Task: estimate the rVV10 result for ordered NbSe1.5Te0.5 (P-6m2).
Answer: near-Fermi-level density of states (DOS, window half-width ≈ 0.4 eV) 0.825 states/eV per atom